Simulation summary

crystal; space group; theory; result
RhRu3; P-6m2; r²SCAN; "unscreened plasma energy of free electrons 7.58 eV; least unscreened plasma energy over polarisations 6.35 eV; lowest plasmon 10.37 eV; plasmonic quality −ε1/ε2 at 633 nm 0.02; sunlight absorbed by an opaque piece 26 %; daylight through a 10 nm film 6 %"
Mg3Rh3Ga2B; P-62m; r²SCAN; "unscreened plasma energy of free electrons 2.87 eV; least unscreened plasma energy over polarisations 2.46 eV; lowest plasmon 16.46 eV; sunlight absorbed by an opaque piece 43 %; daylight through a 10 nm film 23 %; width of hyperbolic range 0.00 eV"